DFT results

Within BLYP, the point defect Vac_{Y}^{0} in YSc2In3N6 (space group P4/mmm) (simulation box of 48 atoms) (remark: doubtful) is found to have a total magnetic moment per cell of 0.486 μ_B and a largest atomic spin magnetic moment of 0.038 μ_B.
Within HSE06, the point defect Pb_{Sb} in a sheet of ScSbSe3 (1/4 substitution) (remark: doubtful: it includes the strain energy of another functional's geometry) is found to have a substitutional energy of 0.05 eV.